Calculated properties

crystal & system & theory & remark & result \\
\hline
amorphous oxide of In and Zn in the atomic ratio 1:2 & O vacancy holding one H (charge 0; with one electron trapped on metals) & LAK on r2SCAN geometries & not checked against measurements; a learned potential made the glass; such forms are almost never the stable ones; most sites may ionize in a larger cell & SD of the complete ESR hyperfine pattern from In, Ga and H (5-site average) 250.2 mT; lowest root-mean-square width of the overall ESR hyperfine envelope from In, Ga and H nuclei among 5 sites 4.9 mT; standard deviation σ of the entire electron paramagnetic resonance spectrum due to indium, gallium and hydrogen hyperfine splittings, largest of 5 sites 602.8 mT; 1σ spread among 5 sites in the standard deviation of the whole electron spin resonance pattern due to indium, gallium and hydrogen hyperfine splittings 220.6 mT \\
ZrO2:La,Ti (P21/c monoclinic), La on 12.5% and Ti on 6.25% of cation sites, compensating vacancies on 3.12% of O sites & cell and ions relaxed to zero stress, single Zr26La4Ti2O62 SQS cell & GGA-PBEsol & not checked against measurements & calculated band gap E_g (counting any defect levels) 2.99 eV \\
gas-phase ScCl3⁺ production via e⁻ + ScCl3(C2H4) → ScCl3⁺ + C2H4 + 2e⁻ & - & PBE0-D3(BJ)//ωB97X-D3(BJ) & not checked against measurements & thermochemical onset at 0 K 11.56 eV \\
gaseous Pt(CO)2(NH3)⁺ & doublet, cation of: amminedicarbonylplatinum & ωB97X-D3(BJ) & - & max Hirshfeld ρ_spin on one CO ligand 0.12; Hirshfeld ρ_spin(NH3) 0.05 \\